When the wet-etch step in which aqueous F⁻ breaks the Si-N bond of the SiCN cluster model Si(OH)₃-NHCH₃ (3 further explicit waters, etchant at 1 mol/L, associative path) is calculated with ωB97M-V/C-PCM//B3LYP-D4 (remark: this method missed its lab check), the Gibbs energy change ΔG for forming the prereaction complex from the separated reactants at 25 °C is 28.5 kJ/mol, the ΔG‡(TS1) vs. separated reactants (Si–F formation, 25 °C) is 43.2 kJ/mol, the G(first intermediate, adduct) − G(separated reactants) at 25 °C is 34.6 kJ/mol, the ΔG(separated reactants → TS2) at 25 °C (H transfer) is 34.5 kJ/mol, the Gibbs free energy of the second intermediate (adduct) relative to the separated reactants at 25 °C is 14.4 kJ/mol and the Gibbs energy ΔG of transition state 3 (hydrogen transfer step) with respect to infinitely separated reactants at 25 °C is 25.0 kJ/mol.
We ran LDA on r2SCAN+rVV10 geometries on Nb substituting for Hf at the 180° domain wall on (010) in ferroelectric orthorhombic (Pca2_1) HfO₂ (with the tetragonal pattern kept and the polar layers in register, charge +1, defect at (0, 0, 0) of the non-polar parent's cell, one defect per 53 Å² of wall, wall moving with oxygen staying in its cation tetrahedron) (remark: not checked against measurements) and found that its pristine-wall migration barrier for the same area of wall is 0.191 eV.
When the gas-phase reaction [Mg(NEt2)2]2 → 2 Mg(NEt2)2 is calculated with a collision-limit estimate on r2SCAN-D4//PBE0-D3(BJ) (remark: not checked against measurements), the log10 of an upper bound on the high-pressure rate constant in s⁻¹ at 200 °C is -3.3, the log10 of an upper bound on the high-pressure rate constant in s⁻¹ at 300 °C is 0.9 and the log10 of an upper bound on the high-pressure rate constant in s⁻¹ at 400 °C is 3.9.
We ran r2SCAN+rVV10//rev-vdW-DF2 on the reaction Ru(cymene)(chd)* → Ru(cyclo[CH2CHCHCHCHCH])(cymene)* + H* on Ru(0001) precovered with 3.8 NH per nm² (1.59 nm² cell, chd: 1,3-cyclohexadiene, cymene: p-cymene) (remark: the same calculation in rev-vdW-DF2 missed its lab check on clean surfaces' barriers; it binds differently on the clean surface) and found that its transition-state energy relative to that on the clean surface, both referenced to the gas phase is 0.87 eV.
When H_i defect in amorphous In-Ga-Zn oxide, cation ratio In:Ga:Zn = 1:3:6 (mean over sites, Fermi level at the conduction band minimum, against ½H2) is calculated with HSE06 (remark: a learned potential made the glass; not checked against measurements; some of its traps are shallow in r2SCAN, and may ionise in a larger cell), the formation energy in charge state -1 is 0.40 eV.
When L12 Mg₃In [Pm3̄m] (r2SCAN structure) is calculated with r2SCAN + Boltzmann transport with a constant relaxation time (remark: this method missed its lab check on Hall coefficients for a constant mean free path; the mean Hall coefficient's sign depends on the scattering that is assumed), the ordinary low-field Hall coefficient R_H at 295 K (negative for electrons) is 0.399 ×10⁻¹⁰ m³/C.
We ran HSE06 on r2SCAN geometries on a Ga atom (bonded to 5 O at 1.88 to 1.99 Å) in amorphous gallium zinc oxide with an atomic Ga:Zn ratio of 5:1 (defect-free, quenched sample 1) (remark: such values missed their lab check; a learned potential made the glass) and found that its ⁷¹Ga C_Q is 12.3 MHz.
When the band of the bend of OH bonded to three La (the 2nd highest in wavenumber of 6 such; one mode per cell) on hydroxylated hexagonal La₂O₃(0001) surface with 10.0 OH/nm² (1.2 nm² cell) is calculated with PBEsol (remark: such values missed their lab check in r2SCAN+rVV10; one of several forms of this termination), the ω_harm is 941 cm-1.